DFT results

Compound	Space group	Method	Result
orthorhombic P(010)/cubic Ge(110) stack	-	r2SCAN+rVV10	interface separation energy 0.479 J m-2; shortest interatomic distance across the interface 2.43 angstrom; interface dipole potential 0.181 eV
α-Ga(111)/hexagonal Mg(0001) stack	-	r2SCAN+rVV10	interface separation energy 1.47 J m-2; shortest interatomic distance across the interface 2.65 angstrom; work function difference (Ga minus Mg) 0.608 eV
Na(110)/SrO(001) (rock salt structure)	-	r2SCAN+rVV10 with HSE06 band edges	n-type Schottky barrier height 1.19 eV
Ca2Pt3O8	R-3m, rhombohedral	DFT (r2SCAN)	modulus of rigidity 47 GPa; Young's modulus E 126 GPa
monoclinic HfZrO4(001) [ferroelectric hafnia (100)] on cubic spinel ZnAl2S4(100)	-	r2SCAN+rVV10 with HSE06 band edges	valence band offset ΔE_v (positive if lower in ZnAl2S4) -1.91 eV; conduction band offset ΔE_c (positive if lower in ZnAl2S4) 0.395 eV
VSi2 on SiGe(110)	-	r2SCAN with HSE06 band edges	n-type Schottky barrier height 0.728 eV; p-type Schottky barrier height 0.306 eV
cubic Si(110)/pyrochlore-type La2Zr2O7(110) stack	-	r2SCAN+rVV10	interface separation energy 1.36 J m-2; shortest interatomic distance across the interface 1.72 angstrom; interface dipole potential 2.17 eV
In0.8125Ga0.1875As/In0.5625Ga0.4375As on InP(001)	-	HSE06+SOC	conduction band offset ΔE_c (positive if lower in In0.8125Ga0.1875As) 0.104 eV; valence band offset ΔE_v (positive if lower in In0.5625Ga0.4375As) 0.0754 eV; calculated bandgap of In0.8125Ga0.1875As 0.421 eV; calculated bandgap of In0.5625Ga0.4375As 0.601 eV